Computed values

rhombohedral iron indium tin sulfide Fe3InSnS2 (space group R-3m) was studied in r2SCAN, where its dNN(Fe–S) equals 2.24 Å, its dNN(Fe–Sn) equals 2.72 Å and its dNN(Fe–In) equals 2.80 Å. LiAg (space group I41/amd) was studied in r2SCAN, where its shortest Ag–Ag bond length equals 2.78 Å and its shortest Li–Li bond length equals 2.78 Å.